Simulation summary

Crystal  Symmetry  Case  Functional  Result
Mg$_2$SSe  R$\bar{3}$m  point defect Br$_{S}$, 1 in every 8 substituted  PBEsol  a 3.796 Å; unit cell dimension c 36.95 Å; average nearest-neighbor distance at the 6-coordinate dopant site 2.811 Å; volume change per atom 2.407 %
(0001)-oriented corundum-type Ga$_2$O$_3$ surface  -  11.2 Å thick layer  HSE06@PBE  IP 7.9 eV